Ba2IrGa3 intermetallic [P63/mmc] | DFT (r2SCAN) | volume 24.3 Å³ per atom
HfRhCuZn intermetallic [I-4m2] | DFT (r2SCAN) | volume 14.8 Å³ per atom
Cs3FO4Te [P-43m] | r2SCAN+rVV10 | volume 25.4 Å³ per atom
Ti3Ir2Pd [P4/mmm] | DFT (r2SCAN) | volume 15.1 Å³ per atom